DFT results

## (101) surface of α-cristobalite SiO2 with 4.9 Q³ silanols/nm², band of the skeletal bend at C bonded to O and Ru (mixed with the skeletal bend at Ru bonded to two C and three O; the higher in wavenumber of 2 such; 2 modes per cell) at the reacting site after the step O-Ru(C5H5)(CO)2* + H2O → O-Ru(OH)(CO)2* + CpH (earlier: RuCpEt(CO)2 binds at O-H and loses Et as C2H6), 1.6 nm² per periodic cell
PBEsol results
remark: not checked against measurements; the product may have lower forms
IR intensity per cell with the field normal to the surface: 1.4 km/mol